Computed values

Within rev-vdW-DF2, the band of the Si-O stretch of OH bonded to Si (mixed with the motion of the slab's own bonds; one mode per cell) at the reacting site after the step O-HfCl3* + NH3 → O-HfCl2(NH2)* + HCl (earlier: HfCl4 binds at O-H and loses Cl as HCl) on hydroxylated α-cristobalite SiO2(101) (single silanols, 4.9 OH/nm²) (1.6 nm² supercell) (remark: such values missed their lab check in r2SCAN+rVV10; the product may have lower forms) is found to have a harmonic frequency of 938 cm^-1.

Within HSE06 at r2SCAN's lattice, interstitial C in zinc-blende SiGe (F-43m) (an ordered alloy, charge +1, C2v symmetry, local vibrational mode: the highest of 4) is found to have an ω_harm (64-site cell, 1 k-point) of 895 cm^-1.

H at an interstitial site next to Sn at a substitutional site in silicon (charge -1, C3v symmetry, local vibrational mode: the 2nd highest of 2, a bend or wag of H across its bond to Si, 2-fold degenerate) was studied in PBEsol at r2SCAN's lattice, where its ω_harm (64-site cell, 1 k-point) equals 751 cm^-1.

Within PBEsol, the band of the umbrella of CH3 bonded to N (mixed with the antisymmetric deformation of CH3 bonded to Si; 2 modes per cell) at the reacting site after the step N-H* + SiMe2(NMe2)2 → N-SiMe2(NMe2)* + HNMe2 on β-Si3N4(0001) functionalized with NH2 at 6.0/nm² and NH at 6.0/nm² (1.5 nm² supercell) (remark: such values missed their lab check in r2SCAN+rVV10; the product may have lower forms) is found to have a mean harmonic wavenumber weighted by IR intensity of 1383 cm^-1.

A native N interstitial next to H at an interstitial site in gallium nitride (charge 0, C1 symmetry, local vibrational mode: the 2nd highest of 8, a bend or wag of H across its bond to N) was studied in PBEsol at r2SCAN's lattice, where its harmonic vibrational frequency equals 1404 cm^-1.

Within ωB97X-D3(BJ), gaseous Ti(O)H2⁻ (doublet, anion of: dihydridooxotitanium) is found to have a harmonic vibrational frequency of mode 1 of 6 (ascending order) of 286 cm^-1, a harmonic vibrational frequency of mode 2 of 6 (ascending order) of 461 cm^-1, a harmonic vibrational frequency of mode 3 of 6 (ascending order) of 560 cm^-1, a harmonic vibrational frequency of mode 4 of 6 (ascending order) of 999 cm^-1, a harmonic vibrational frequency of mode 5 of 6 (ascending order) of 1332 cm^-1 and a harmonic vibrational frequency of mode 6 of 6 (ascending order) of 1333 cm^-1.

Within PBEsol, the band of the Ge-H stretch of GeH bonded to three Ge (one mode per cell) at the reacting site before the step SiH3CH3(g) → SiH2CH3* + H* (at two bonded surface atoms (bare Ge and bare Ge)) on (110)-oriented germanium with hydrogen surface termination outside the reaction site (1.4 nm² supercell) is found to have a harmonic frequency of 1958 cm^-1.

Within PBEsol, the band of the O-H stretch of weakly hydrogen-bonded OH bonded to two Al (the lower in wavenumber of 2 such; one mode per cell) at the reacting site after the step O-H* + MoOCl4 → O-MoOCl3* + HCl on hydroxylated α-Al2O3(0001), with 15.3 bridging OH per nm² (1.4 nm² cell) (remark: such values missed their lab check in r2SCAN+rVV10; the product may have lower forms) is found to have a harmonic frequency of 3379 cm^-1.

La on Zr's site next to interstitial H in monoclinic ZrO2 (P21/c) (charge -2, C1 symmetry, local vibrational mode: the highest of 3) was studied in HSE06 at r2SCAN's lattice, where its ω_harm (72-site cell, 1 k-point) equals 1270 cm^-1.

Within PBEsol at r2SCAN's lattice, N at an interstitial site next to Zr at the Hf position in monoclinic hafnium oxide (charge +3, C1 symmetry, local vibrational mode: the highest of 2) (remark: its lab check passed, but had no case like this; the structure may be metastable in r2SCAN) is found to have an ω_harm (96-site cell, 1 k-point) of 1009 cm^-1.

Within PBEsol at r2SCAN's lattice, Sc on Si's site next to interstitial C in 4H-SiC (P63mc) (4H polytype, charge -2, Cs symmetry, local vibrational mode: the highest of 3, mainly a stretch of C-C) is found to have a harmonic vibrational frequency of 1475 cm^-1.

Within ωB97X-D3(BJ), gaseous SbF2Br⁻ (doublet, anion of: bromodifluoroantimony) is found to have a harmonic vibrational frequency of mode 1 of 6 (ascending order) of 54 cm^-1, a harmonic vibrational frequency of mode 2 of 6 (ascending order) of 91 cm^-1, a harmonic vibrational frequency of mode 3 of 6 (ascending order) of 152 cm^-1, a harmonic vibrational frequency of mode 4 of 6 (ascending order) of 228 cm^-1, a harmonic vibrational frequency of mode 5 of 6 (ascending order) of 460 cm^-1 and a harmonic vibrational frequency of mode 6 of 6 (ascending order) of 583 cm^-1.

Within RPBE at r2SCAN's lattice, B on Si's site in HfSiO4 (I41/amd) (charge -1, D2d symmetry, local vibrational mode: the highest of 3, in a phonon gap) (remark: its lab check passed, but had no case like this) is found to have a harmonic vibrational frequency of 826 cm^-1.

Within HSE06 at r2SCAN's lattice, H at an interstitial site next to Al at the Ga position in monoclinic IGZO (P2/m, monoclinic) (Ga and Zn ordered in rows, charge +1, C1 but nearly Cs symmetry, local vibrational mode: the 2nd highest of 4, a bend or wag of H across its bond to O) is found to have a harmonic vibrational frequency of 863 cm^-1.

A loss peak (mostly the rock of CH3 bonded to N) in the infrared difference spectrum (after less before, reacting groups only, field normal to the surface, 20 cm-1 line width) of the step NMe2* + H* → HNMe2 (earlier: HNMe2 dissociates at a bond to H) on bare ruthenium (0001) substrate (1.0 nm² supercell) was studied in r2SCAN+rVV10 (remark: such values missed their lab check in r2SCAN+rVV10; the product may have lower forms), where its harmonic frequency equals 1208 cm^-1.

Within r2SCAN+rVV10, a gain peak (mostly the bend of CH bonded to three C) in the infrared difference spectrum (after less before, reacting groups only, field normal to the surface, 20 cm-1 line width) of the step C-H* + SiMe3(NMe2) → C-SiMe3* + HNMe2 on diamond(111) with 1 ML of H (one on each surface C atom) (0.9 nm² supercell) (remark: the product may have lower forms) is found to have a harmonic frequency of 1278 cm^-1.

O on S's site next to Ta on Mo's site in 2H-MoS2 (P63/mmc) (2H polytype, at the measured lattice, charge -1, Cs symmetry, local vibrational mode: the highest of 3) was studied in r²SCAN, where its harmonic vibrational frequency equals 552 cm^-1 and its ω_harm (¹⁶O→¹⁸O at defect O) equals 525 cm^-1.

S at the O position next to Be at the Ga position in β-gallium oxide (charge +3, at a 6-fold site of Ga and a 4-fold site of O, C1 but nearly Cs symmetry, local vibrational mode: the 3rd highest of 3) was studied in r²SCAN (remark: its lab check passed, but had no case like this; the structure may be metastable in r2SCAN; may lie within the host's longitudinal optical band), where its harmonic vibrational frequency equals 854 cm^-1, its harmonic frequency with ³⁴S substituted for the defect's ³²S equals 853 cm^-1 and its harmonic vibrational frequency with ¹⁸O substituted for ¹⁶O at an O site 1.58 Å from the defect Be atom equals 841 cm^-1.

gaseous Ga(NH2) (name: amidogallium) was studied in ωB97X-D3(BJ), where its harmonic vibrational frequency of mode 1 of 6 (ascending order) equals 328 cm^-1, its harmonic vibrational frequency of mode 2 of 6 (ascending order) equals 490 cm^-1, its harmonic vibrational frequency of mode 3 of 6 (ascending order) equals 624 cm^-1, its harmonic vibrational frequency of mode 4 of 6 (ascending order) equals 1553 cm^-1, its harmonic vibrational frequency of mode 5 of 6 (ascending order) equals 3564 cm^-1 and its harmonic vibrational frequency of mode 6 of 6 (ascending order) equals 3662 cm^-1.